Crystal & Case & Theory & Remark & Activation energy from the adsorbed state [eV] & Saddle-point energy relative to the reactant asymptote [eV] & Reverse barrier from the adsorbed products [eV] & Overall barrier for reaction and desorption, taken as the largest uphill energy difference from any earlier to any later state [eV] \\
\hline
α-cristobalite SiO2(101) with 4.9 single silanols per nm² & reaction O-SiCl3* + OH → O-SiCl2(OH)* + Cl (ligand's substitution by a radical; following O-H* + SiCl4 → O-SiCl3* + HCl; the grafted Si is bonded to one O of the surface), 1.63 nm² cell & RPBE//r2SCAN+rVV10 & not checked against measurements; a barrierless path may exist; a lower path may exist & 0.12 & 0.13 & 1.15 & 0.15 \\